Computed values

* TiSiO4(0 0 1) slab (P21/c, no. 14), 9.5 Å slab: MACE-MPA-0 (machine-learned potential) γ_surf 0.98 J m-2